formula, space group, system, method, remark, substitutional energy [eV]
CNi3, R-3c, "Zn_Ni, 1 in 24", HSE06, -, 0.23
La3Cu2Zn7, C2/m, "Ni substituting for Cu, 1 in 6", MACE-MPA-0 (machine-learned potential), -, -0.12
B4FeNb, P6/mmm, "Ni_Fe, 1 in 4", HSE06, doubtful: it includes the strain energy of another functional's geometry, -0.78
AlCuPt2, I4/mmm, "Sn_Al, 1 in 8", MACE-MPA-0 (machine-learned potential), -, 1.49
L12 AuCu3, Pm-3m, "Lu_Au, 1 in 8", r2SCAN+SOC, doubtful: it includes the strain energy of another functional's geometry, 0.03
GaO4Ta, Cmmm, "S_O (next to 1 Ga and 2 Ta), 1 in 16", rMS-RPBEl, doubtful: it includes the strain energy of another functional's geometry, 3.66
O2Ti-II, Pbcn, "Ca_Ti, 1 in 8", r2SCAN, doubtful: it includes the strain energy of another functional's geometry, 5.93
Cu2HgSnSSe3, Cm, "Cl substituting for Se (site 1 of 2), 1 in 12", r2SCAN+rVV10, doubtful: it includes the strain energy of another functional's geometry, 0.12
Ag2GeTe4Zn, I-4, "Si_Ge, 1 in 4", r2SCAN, -, -0.09
Pt4Zr3, R-3, "Pd_Pt (site 1 of 3), 1 in 16", WC, doubtful: it includes the strain energy of another functional's geometry, 0.38
Ir6InAl, P4/mmm, "Au substituting for Ir (next to 4 In and 8 Ir), 1 in 24", r2SCAN+rVV10, doubtful: it includes the strain energy of another functional's geometry, 0.12
RhRu3, P63/mmc, "Pt_Ru, 1 in 18", HSE06, -, 0.23
Ag2CuSn, P4/mmm, "Pd_Cu, 1 in 8", MS1, doubtful: it includes the strain energy of another functional's geometry, -0.94
TiCoNi2Al4, P4/mmm, "Mg substituting for Ti, 1 in 4", MS0, doubtful: it includes the strain energy of another functional's geometry, 1.14
NbO8TaY2, Cm, "Mo_Ta, 1 in 4", vdW-DF-C09, doubtful: it includes the strain energy of another functional's geometry, 4.05
Au6BaSi8, R-3, "Ga_Si (6-fold site), 1 in 16", HSE06, -, 0.15